{"formula": "CsHI", "sg": "Immm", "xc": "r2SCAN+rVV10", "DOS effective mass md* of the conduction band [m_e]": 0.95, "Nc at 300 K [cm^-3]": 2.3e+19, "energy separation between the two lowest conduction bands [eV]": 0.23, "effective hole mass [m_e]": 3.3, "effective hole mass for density of states calculations [m_e]": 4.2, "VB effective density of states at 300 K [cm^-3]": 2.2e+20}
{"formula": "C15 ZrNi2", "xc": "DFT (r2SCAN)", "wavelength of the dip in reflectivity [nm]": 470, "reflectance at the dip minimum [%]": 51}
{"formula": "Ni2CuAuZn4", "sg": "R-3m", "xc": "DFT (r2SCAN)", "enthalpy of formation [eV atom⁻¹]": -0.17}
{"formula": "Hf2PS2", "sg": "R-3m", "xc": "r2SCAN+rVV10", "average volume per atom [Å^3/atom]": 20.4}
{"formula": "LaYMg2", "sg": "Fm-3m", "xc": "DFT (r2SCAN)", "bare plasma frequency ωpl [eV]": 3.17, "root-mean-square Fermi velocity [×10⁵ m/s]": 3.12, "ρ0 × λ [×10⁻¹⁶ Ω m²]": 15.9}
{"formula": "C2H4N4O2S2", "sg": "P21/c", "xc": "r2SCAN+rVV10 shifted to the HSE06 gap", "lowest photon energy with direct absorption coefficient α_dir ≥ 1 μm⁻¹ [eV]": 4.30, "theoretical optical absorption onset relative to Eg [eV]": 0.05, "lowest photon energy with direct absorption coefficient α_dir ≥ 10 μm⁻¹ [eV]": 4.34, "α at 589 nm (direct transitions only) [per μm]": 0.00, "ideal solar cell efficiency for a 0.5 μm thick absorber with direct absorption only [%]": 0.0}
{"formula": "ZrSnSe3S", "sg": "Pmn21", "xc": "hybrid DFT (HSE06)", "theoretical electronic band gap [eV]": 0.24}
{"formula": "Ag2OsBr6 (silver osmium bromide)", "sg": "R-3", "xc": "r2SCAN+rVV10", "theoretical electronic band gap [eV]": 0.23}
{"formula": "La2HfCo", "sg": "Pnma", "xc": "DFT (r2SCAN)", "average Bader charge of La [e]": 0.80, "average Bader charge of Hf [e]": 0.17, "average Bader charge of Co [e]": -1.78}
{"formula": "Zr2At5Cl", "sg": "Amm2", "xc": "r2SCAN+rVV10", "Bader volume averaged over Zr sites [Å3]": 15.8, "Bader volume averaged over At sites [Å3]": 50.2, "Bader volume averaged over Cl sites [Å3]": 33.5}
{"formula": "intermetallic V2FeNi6", "sg": "C2/m", "xc": "DFT (r2SCAN)", "vanadium 3d density of states at the Fermi energy per eV per vanadium atom": 0.93, "iron 3d density of states at the Fermi energy per eV per iron atom": 0.62, "nickel 3d density of states at the Fermi energy per eV per nickel atom": 0.67}
{"formula": "NaBeVSe3 (sodium beryllium vanadium selenide)", "sg": "Cmcm", "xc": "DFT (r2SCAN)", "magnetization [T]": 0.19, "P(EF) [%]": 100}
{"formula": "Ca3Ni4Si2", "sg": "C2/m", "xc": "DFT (r2SCAN)", "bare Drude plasma energy [eV]": 4.12, "smallest eigenvalue of the unscreened plasma frequency tensor [eV]": 1.57, "ħω of the lowest plasmon [eV]": 13.36, "plasmonic FOM (−Re ε/Im ε) at 633 nm": 0.15, "solar absorptance at zero transmittance [%]": 42, "luminous transmittance of a 10 nm thick film [%]": 35}
{"formula": "AgVCl5", "sg": "C2/c", "xc": "r2SCAN+U+rVV10", "DOS effective mass md* of the conduction band [m_e]": 2.9, "Nc at 300 K [cm^-3]": 1.3e+20, "gap to the next-higher conduction band in the same spin channel [eV]": 0.05, "opposite-spin CB edge relative to the overall CB minimum [eV]": 0.94, "effective hole mass [m_e]": 2.0, "effective hole mass for density of states calculations [m_e]": 3.3}
{"formula": "CsRb2SiF7", "sg": "P4/mbm", "xc": "DFT (r2SCAN)", "F 2p electron count per atom (filled states)": 5.7, "DOS-weighted average of E − E_VBM over occupied F 2p states [eV]": -3.01}
{"formula": "SrBi2InO6", "sg": "R3", "xc": "DFT (r2SCAN)", "elastic constant C15 [GPa]": 5.8}
{"formula": "intermetallic Mg3Ni2PdIn3", "sg": "P-62m", "xc": "DFT (r2SCAN)", "magnitude of CQ(Ni) [MHz]": 5.77, "highest ν_NQR(Ni) [MHz]": 2.89, "Vzz at the Pd nucleus [×10²¹ V/m²]": 3.61, "EFG asymmetry parameter η at the Pd site": 0.00, "magnitude of CQ(Pd) [MHz]": 57.6, "highest ν_NQR(Pd) [MHz]": 17.3}
{"formula": "HfTa2Al2", "sg": "P4/mbm", "xc": "DFT (r2SCAN)", "shortest Al–Al bond length [Å]": 2.50, "dNN(Ta–Al) [Å]": 2.68, "dNN(Hf–Al) [Å]": 2.84}
{"formula": "intermetallic Fe9Co7", "sg": "Pm-3m", "xc": "DFT (r2SCAN)", "bare plasma frequency ωpl [eV]": 6.38, "root-mean-square Fermi velocity [×10⁵ m/s]": 9.35, "ρ0 × λ [×10⁻¹⁶ Ω m²]": 12.7, "spin polarisation of the current [%]": 89}
{"formula": "Sr3SnN (strontium tin nitride)", "sg": "Cmmm", "xc": "r2SCAN+rVV10", "Vzz at the Sn nucleus [×10²¹ V/m²]": 24.5, "EFG asymmetry parameter η at the Sn site": 0.44, "Vzz at the N nucleus [×10²¹ V/m²]": 1.78, "EFG asymmetry parameter η at the N site": 0.27, "magnitude of CQ(N) [MHz]": 0.880, "highest ν_NQR(N) [MHz]": 0.718}
{"formula": "MgNi2P (magnesium nickel phosphide)", "sg": "Pnma", "xc": "DFT (r2SCAN)", "real part of the dielectric function at 633 nm": 2.0, "imaginary part of the relative permittivity at 633 nm": 18}
{"formula": "SrRuIrAs2 (strontium ruthenium iridium arsenide)", "sg": "I-4m2", "xc": "DFT (r2SCAN)", "bulk modulus B0 [GPa]": 93}
{"formula": "Li5RhO5", "sg": "C2/m", "xc": "DFT (r2SCAN)", "average volume per atom [Å^3/atom]": 9.2}
{"formula": "La4GaSiN", "sg": "Cmcm", "xc": "DFT (r2SCAN)", "bare Drude plasma energy [eV]": 1.78, "smallest eigenvalue of the unscreened plasma frequency tensor [eV]": 1.71, "ħω of the lowest plasmon [eV]": 11.65, "solar absorptance at zero transmittance [%]": 51, "luminous transmittance of a 10 nm thick film [%]": 32, "width of the hyperbolic frequency range [eV]": 0.00}
{"formula": "BaSr3Ag", "sg": "Pm-3m", "xc": "DFT (r2SCAN)", "dNN(Sr–Ag) [Å]": 3.18, "dNN(Ba–Sr) [Å]": 4.49}
{"formula": "K2SnSeS", "sg": "P21/m", "xc": "r2SCAN+rVV10", "average Bader charge of K [e]": 0.80, "average Bader charge of Sn [e]": 0.66, "average Bader charge of Se [e]": -1.01, "average Bader charge of S [e]": -1.25}
{"formula": "La3Mg3Ga8", "sg": "Immm", "xc": "DFT (r2SCAN)", "elastic constant C11 [GPa]": 129, "elastic constant C12 [GPa]": 51.4, "elastic constant C13 [GPa]": 40.5, "elastic constant C22 [GPa]": 94.4, "elastic constant C23 [GPa]": 45.6, "elastic constant C33 [GPa]": 96.6}
{"formula": "Zr3AlC2 MAX phase", "sg": "P63/mmc", "xc": "DFT (r2SCAN)", "imaginary dielectric function ε2 (interband only) at 0.5 eV": 38, "imaginary dielectric function ε2 (interband only) at 0.75 eV": 30, "imaginary dielectric function ε2 (interband only) at 1 eV": 21, "imaginary dielectric function ε2 (interband only) at 1.25 eV": 18, "imaginary dielectric function ε2 (interband only) at 1.5 eV": 17, "imaginary dielectric function ε2 (interband only) at 2 eV": 15}
{"formula": "intermetallic La2Pt2Al", "sg": "C2/c", "xc": "DFT (r2SCAN)", "bare Drude plasma energy [eV]": 2.62, "smallest eigenvalue of the unscreened plasma frequency tensor [eV]": 2.39, "ħω of the lowest plasmon [eV]": 12.35, "plasmonic FOM (−Re ε/Im ε) at 633 nm": 0.40, "solar absorptance at zero transmittance [%]": 41, "luminous transmittance of a 10 nm thick film [%]": 30}
{"formula": "intermetallic Mg8Ni2In", "sg": "C2/m", "xc": "DFT (r2SCAN)", "CIE L*": 89, "a* value": -1, "CIELAB b*": 0.00, "chroma (C*ab)": 1}
{"formula": "intermetallic Mn3FeIr4", "sg": "Pmmm", "xc": "DFT (r2SCAN)", "average Bader charge of Mn [e]": 0.87, "average Bader charge of Fe [e]": 0.71, "average Bader charge of Ir [e]": -0.83}
{"formula": "Sr2MnCmO6", "sg": "P21/c", "xc": "r2SCAN+U", "magnitude of CQ(Mn) [MHz]": 3.54, "highest ν_NQR(Mn) [MHz]": 1.02}